low-cristobalite SiO2(101) (single-silanol coverage: 4.9 nm⁻²), band of the torsion of OH bonded to Si (mixed with the bend of OH bonded to Ta; the higher in wavenumber of 2 such; one mode per cell) at the reacting site before the step Ta-O-H* + HfCl4 → Ta-O-HfCl3* + HCl (earlier: TaCl5 binds at O-H and loses Cl as HCl, then H2O replaces the grafted group's Cl with OH, releasing HCl (four times)), 1.6 nm² cell by GGA-PBEsol (remark: not checked against measurements) => infrared intensity (per cell, field normal to the surface) 25 km/mol